First-principles data

crystal, space group, functional, effective mass of electrons [mₑ]
Pb₂HfGeO₈, #47, r2SCAN, 0.18
Al2SSe2, I41md, r²SCAN+rVV10, 0.39